Computed values

crystal & symmetry & case & method & remark & result \\
\hline
Si2 W1 & - & [1-10] step on the (110) surface, C11b structure, unreconstructed, one layer high & r²SCAN+rVV10 on rescaled PBEsol geometries & this method missed its lab check; not converged with the slab's thickness or the k-mesh; the unreconstructed terrace may be unstable against steps & step formation energy per length (extrapolated to an isolated step from terraces 7.8 to 15.6 Å wide) 1.0 meV/Å \\
Ir & Fm-3m & [1-12] step on the (110) surface, no reconstruction, monolayer-high & r²SCAN+rVV10 on rescaled PBEsol geometries & this method missed its lab check; not converged with the slab's thickness or the k-mesh & step formation energy per length (extrapolated to an isolated step from terraces 4.4 to 13.3 Å wide) 46.1 meV/Å \\
Mo1 Si2 & - & [001] step on the (110) surface, C11b structure, unreconstructed, one layer high & RPBE on rescaled PBEsol geometries & the same calculation in r2SCAN+rVV10 missed its lab check & step formation energy per length (extrapolated to an isolated step from terraces 4.5 to 11.3 Å wide) 122.2 meV/Å \\